First-principles data

Formula; Space group; Method; Result
Hf2Ta4Co6Si; R-3m; DFT (r2SCAN); "density 13.52 g/cm^3; E_compound − E_competing phases 62 meV per atom; cohesive energy (E_coh) 6.28 eV/atom; D(EF) 0.59 per eV per atom"
NbAl3O6; Cmcm; DFT (r2SCAN); "density 4.50 g/cm^3; E_compound − E_competing phases 65 meV per atom; cohesive energy (E_coh) 6.49 eV/atom"